- NiCo₅Pd₂ (P3m1, No. 156), +1.5% biaxial strain in the (0001) plane: LDA volume per atom 11.5 Å³/atom
- Nb₈CN₇ (P3̄m1, No. 164), +4.5% shear strain between [1-100] and [0001]: WC calculated band gap 0.00 eV
- In₃SbTe₆ (R3m, No. 160): PBE+D3 (remark: doubtful: it includes the strain energy of another functional's geometry) formation energy from the elements -0.24 eV atom⁻¹
- Sb₂S₃, sheet, -0.5% biaxial strain in its plane: HSE06 conduction band minimum below the vacuum level 4.84 eV
- Ta2C (R-3m): GGA-PBEsol density of states within about 0.2 eV of the Fermi energy 0.610 states/eV per atom, average Fermi velocity 3.839 10⁵ m/s
- Sc₂Hf₂Co₄Ge₇ (I4/mmm, No. 139): GGA-PBE volume per atom 15.2 Å³/atom
- ZrNiSi₄ (R3̄m, No. 166): r²SCAN (remark: doubtful: it includes the strain energy of another functional's geometry) formation energy from the elements -0.40 eV atom⁻¹
- WReO₆, sheet: revPBE density of states at the Fermi energy 0.225 states/eV per atom
- Sb₂Te₃, sheet, -3% biaxial strain in its plane: GGA-PBE (remark: without LO-TO splitting) maximum zone-center phonon frequency (no LO-TO splitting) 180 cm⁻¹
- ordered ZnS₀.₂₅Se₀.₂₅Te₀.₅ (P3m1, No. 156): GGA-PBEsol formation energy from the elements -0.52 eV atom⁻¹
- GaSb₃Se₂Te₄ (Cm, No. 8): GGA-PBEsol volume per atom 28.7 Å³/atom
- Ruddlesden-Popper Sr₂SnO₄ (I4/mmm, No. 139), -1.2% biaxial strain in the (100) plane: GGA-PBEsol c-axis lattice parameter 12.40 Å, crystal density 5.834 g cm⁻³, nearest-neighbor distance averaged over all atoms 2.122 Å, shortest bond length from Sr to its first coordination sphere 2.348 Å, distance from strontium to the furthest atom in its first coordination sphere 2.348 Å, strain perpendicular to the (100) plane 0.683 % [measured: unstrained Sr2SnO4 (K2MgF4 type, I4/mmm): a = 4.037, c = 12.53 Å]